* Tb2Pt2Pb (P4/mbm, #127): DFT (r2SCAN) (remark: 4f moments left out) net magnetic moment μ 0.00 μB per atom
* Pd2B (Pnnm): DFT (PBEsol) net magnetic moment μ 0.00 μB per atom
* anti-Ruddlesden-Popper Ca4Sb2O (I4/mmm, #139): r2SCAN+rVV10 net magnetic moment μ 0.00 μB per atom